Calculated properties

[PBEsol ΔSCF on r2SCAN+rVV10 geometries] (-111)-oriented monoclinic ZrO2 after surface hydroxylation (4.5 × 10¹⁴ OH/cm² in bridging sites), C atom (bonded to 3 H and C; C-C 1.52 Å) of intact adsorbed GaEt3, surface concentration Γ = 0.75 nm⁻² (remark: its lab check passed, but had no case like this; a bond of the surface opens): C 1s binding energy (referenced to the vacuum level of the adsorbate-free surface, calibrated to one measured line) = 289.36 eV
[PBEsol ΔSCF on r2SCAN+rVV10 geometries] Al2O3 (amorphous, 7.2 surface OH per nm²), C atom (bonded to H, O and 2 C; one of 4 alike) of intact adsorbed Ti(OiPr)4, surface concentration Γ = 0.45 nm⁻² (remark: its lab check passed, but had no case like this; one small patch, and a learned potential made the glass; the surface is metastable, as it has a lower form; a bond of the surface opens): C 1s binding energy (referenced to the vacuum level of the adsorbate-free surface, calibrated to one measured line) = 291.63 eV